Simulation summary

[HSE06] hexagonal lanthana [P-3m1], Y atom occupying a La lattice site next to an Y atom occupying a La lattice site, charge +1, spin 1/2, about Cs symmetry, nucleus: La with 7 O at 2.37 to 2.71 Å, 4.34 Å from the atom with the most spin (remark: the isotropic part lacks core polarization): principal ¹³⁹La hyperfine value (smallest in size) = 2.85 MHz, principal ¹³⁹La hyperfine value (middle in size) = 2.92 MHz, principal ¹³⁹La hyperfine value (largest in size) = 18.7 MHz